{"formula": "reaction in which HF cleaves the B–O bond of the borosilicate glass model fragment B(OH)2-OSi(OH)3 in an aqueous medium", "case": "1 extra explicit H2O, 1 M etchant, associative mechanism", "xc": "ωB97M-V/SMD//B3LYP-D4", "remark": "this method missed its lab check; in ωB97M-V/SMD it lies below a neighboring minimum, so is no barrier from that side", "Gibbs energy of the fourth transition state relative to the separated reactants (B-O breaks, 25 °C) [kJ/mol]": 38.4}
{"formula": "H3O⁺-promoted hydrolysis of the Si–N bond of the Si3N4 model cluster SiF3-N(SiH3)2 in water", "case": "with 6 extra explicit water molecules and 1 M etchant, via an associative route", "xc": "ωB97M-V/C-PCM//B3LYP-D4", "remark": "this method missed its lab check; probably too high, as the hydronium must stay beside the bond", "Gibbs energy of the fourth transition state relative to the separated reactants (Si-N breaks, 25 °C) [kJ/mol]": 27.4, "Gibbs energy of the product complex relative to the separated reactants (25 °C) [kJ/mol]": 6.2}
{"formula": "H2PO4⁻ pathway for Si–O cleavage of the SiO_xN_y model cluster Si(NH2)3-OSiH3 in water", "case": "with 3 extra explicit water molecules and 1 M etchant, via an associative route", "xc": "LC-ωPBE-D3(BJ)/SMD//B3LYP-D4", "remark": "this method missed its lab check", "Gibbs energy of the fourth transition state relative to the separated reactants (Si-O forms, 25 °C) [kJ/mol]": 16.4, "Gibbs energy of the fourth intermediate relative to the separated reactants (adduct, 25 °C) [kJ/mol]": -86.9, "Gibbs energy of the fifth transition state relative to the separated reactants (H transfer, 25 °C) [kJ/mol]": -17.5, "Gibbs energy of the fifth intermediate relative to the separated reactants (adduct, 25 °C) [kJ/mol]": -39.6, "Gibbs energy of the sixth transition state relative to the separated reactants (Si-O breaks and H transfer, 25 °C) [kJ/mol]": 13.0, "Gibbs energy of the product complex relative to the separated reactants (25 °C) [kJ/mol]": -49.0}
{"formula": "reaction in water in which HO2⁻ retains its O–O bond while cleaving the Ta–O bond of a TaO(OH)2-OTaO(OH)2 cluster used to model Ta2O5", "case": "3 additional explicit H₂O, etchant at 1 mol L⁻¹, path starting with binding of the new group at the metal center", "xc": "ωB97M-V/C-PCM//B3LYP-D4", "remark": "this method missed its lab check; includes the metal's uptake of water; the metal may hold too few waters; forms with a further bridge, which can be much lower, were left out", "Gibbs energy of the fourth transition state relative to the separated reactants (2 H transfers, 25 °C) [kJ/mol]": -153.2, "Gibbs energy of the fourth intermediate relative to the separated reactants (with the bond whole and a new group other than water on the metal, 25 °C) [kJ/mol]": -211.8, "Gibbs energy of the product complex relative to the separated reactants (25 °C) [kJ/mol]": -177.7}